Simulation summary

Formula, Method, Harmonic mean of the directional hole effective masses [m_e]
cubic Cs₃Sb, LDA, 0.564